Calculated properties

DFT-r2SCAN predicts that Rh2O3(II)-type Fe$_2$O$_3$ [Pbcn] (+1% axial strain in the [100] direction) has a lattice constant a of 7.534 Å, a lattice constant b of 5.084 Å, a lattice constant c of 5.240 Å, a density of 5.285 g/cm³, a mean distance to the nearest neighbour of 1.975 Å and a shortest distance from Fe to its first shell of neighbours of 1.973 Å. In the lab, unstrained Fe2O3 (hematite, R-3c) shows a density of 5.26 g/cm³ (from specific gravity). PBEsol+D3(BJ) predicts that cubic NpTe [Pm-3m] has a density of states within about 0.2 eV of the Fermi level of 2.997 states/eV per atom, a mean Fermi velocity of 1.202 10⁵ m/s, a spin polarisation near the Fermi level of 87.07 %, a shear modulus (Hill average) of 53.97 GPa, a Young's modulus (Hill average) of 134.9 GPa and an elastic constant C11 of 141.6 GPa. EAM (force field) predicts that cubic TaAl [Pm-3m] has a volume of 18 Å³/atom. MACE-MPA-0 (machine-learned potential) gives monoclinic PbTi$_4$O$_9$ [C2] (remark: without LO-TO splitting) a top optical phonon of 791 cm-1. AM05 gives orthorhombic InGa$_3$AsP$_3$ [Amm2] an energy of formation of -0.3 eV/atom. PBEsol+D3(BJ)+U predicts that a sheet of Au$_2$BrI (remark: doubtful) has an ionization energy of 5.6 eV. HISS predicts that cubic TaIrCo$_4$ [F-43m] (+0.75% (001) biaxial strain) has a calculated band gap of 0.0 eV. DSH gives ScInPbI6 [P312] a calculated smallest direct gap of 3.378 eV. PET-OMAD-S (machine-learned potential) gives hexagonal LaZnP [P6$_3$/mmc] a lowest optical phonon at the zone centre (negative if imaginary) of 91.20 cm⁻¹. MEAM (force field) predicts that tetragonal V$_5$Pd [P4/mmm] ((001)-plane biaxial strain: +1.6%, cell clamped out of plane) has an energy relative to the unstrained cell of 8.132 meV/atom and a mean in-plane stress, positive in tension of 5.556 GPa. DFT (LDA) predicts that hexagonal FeNi$_7$ [P-6m2] has a calculated band gap of 0.0 eV. DFT (LDA) predicts that tetragonal CoPt$_6$In [P4/mmm] (remark: not the ground state) has a calculated band gap of 0.0 eV. MS1 predicts that VSnGe [P3112] has a calculated band gap of 0.0 eV. DFT-HSE06 predicts that W2Co3PtNi2 [Pmm2] (+0.75% uniaxial strain along [001]) has a density of states within about 0.2 eV of the Fermi level of 0.438 states/eV per atom, an energy relative to the unstrained cell of 0.466 meV/atom and a uniaxial stress, positive in tension of 1.427 GPa. mBEEF gives orthorhombic ScHfNO$_2$ [I2$_1$2$_1$2$_1$] ((001)-plane biaxial strain: +2%, cell clamped out of plane) a mean electron mass of 0.73 m_e. DFT-HSE06 predicts that orthorhombic Cd$_4$MgPbSe$_4$Te$_2$ [Pmm2] (3 GPa) has a lattice constant a of 4.418 Å, a lattice constant b of 4.343 Å, a lattice constant c of 19.02 Å, a density of 5.699 g/cm³, a mean distance to the nearest neighbour of 2.656 Å and a mean distance from the Pb site to its 4 nearest neighbours of 2.975 Å.